{"formula": "CuAu-ordered GaAlAs2", "sg": "P-4m2", "case": "interstitial H, an ordered alloy", "xc": "r2SCAN", "minimum H–As interatomic distance in charge state +1 [Å]": 1.55, "minimum H–Al interatomic distance in charge state -1 [Å]": 1.79}